First-principles data

According to r2SCAN+rVV10, RbMgAcBr6 (P-31c, #163) has a band center ε_4p − E_VBM of occupied Br states of -0.90 eV.
At the DFT-r2SCAN level, Ca4SnSb (P4/mmm, #123) shows an energy width ΔE of the hyperbolic window of 0.00 eV and a mean ε2 over 800–2500 nm (interband only, no Drude term) of 1.3.
According to r2SCAN+rVV10, C6H2NF5 (Cc, #9) has a m_e* (6° from c*) of 0.85 m_0 and a conduction-band effective mass normal to that direction of 0.57 m_0.
According to DFT-HSE06, Co2S3 (R-3c, #167) has a calculated direct gap E_g^dir of 0.96 eV, a calculated band-gap energy (incl. SOC) of 0.77 eV and a calculated minimum direct band gap with spin-orbit coupling of 0.95 eV.
At the DFT-r2SCAN level, Zr2GaSn (P21/m, #11) shows a first-neighbor distance r(Ga–Sn) of 2.74 Å and a first-neighbor distance r(Zr–Ga) of 2.77 Å.
According to DFT-r2SCAN, Ca3Fe3N5 (P-1, #2) has a ΔE to next VB (same spin) of 0.00 eV.
At the r2SCAN+rVV10 level, Ca2InBi2 (P63/mmc, #194) shows a volume-normalised absorption cross-section of a small spherical particle in water over 400–700 nm of 17 μm²/μm³ and a volume-normalised absorption cross-section of a small spherical particle in water over 700–1350 nm of 5.8 μm²/μm³.
According to DFT-r2SCAN, Ir2AuZn3 (Cmmm, #65) has a DOS at E_F with SOC of 0.19 per eV per atom.
At the DFT-r2SCAN level, Ca12MgZn5 (Immm) shows a calcium 3d density of states at the Fermi energy per eV per calcium atom of 0.86 and a zinc 3d density of states at the Fermi energy per eV per zinc atom of 0.005.
According to DFT-r2SCAN, Sc12NiIn3 (P4/mmm, #123) has a first-neighbor distance r(Sc–Ni) of 2.95 Å, a NN Sc–Sc separation of 2.95 Å and a first-neighbor distance r(Sc–In) of 3.19 Å.
At the DFT-r2SCAN level, Ra2PbSbO6 (Fm-3m, #225) shows a volume of 16.0 Å^3/atom.
According to DFT-r2SCAN, Cs2Pt(IO3)6 (R-3) has a splitting of the top two valence bands of 0.01 eV.
At the r2SCAN+U shifted to the HSE06 gap level, Cs3U2O7 (Cmcm, #63) shows a direct absorption onset at α = 1 μm⁻¹ of 4.24 eV, a calculated absorption onset relative to the band gap of 1.28 eV, a direct absorption onset at α = 10 μm⁻¹ of 4.44 eV, a direct absorption coefficient at 589 nm of 0.00 per μm and a theoretical maximum power conversion efficiency of a 0.5 μm thick solar cell from direct absorption of 0.3 %.
At the r2SCAN+U+rVV10 level, K2LiCrBr6 (P-3m1, #164) shows a ρ of 3.60 g/cm³.
At the DFT-r2SCAN level, BaIrSn3 (I4mm, #107) shows a CIE L* of 76, a CIELAB a* of 2, a color parameter b* of 2 and a C* (CIELAB color) of 3.
According to DFT-r2SCAN, SrCu10In (Pmmm, #47) has a bare Drude plasma energy of 5.49 eV, a lowest of the three principal unscreened plasma energies of 5.05 eV, a ħω of the lowest plasmon of 8.95 eV, a Q_LSP (−ε′/ε″) at 633 nm of 0.95, a solar absorptance of an opaque sample of 27 % and a light transmittance τ_v of a 10 nm layer of 32 %.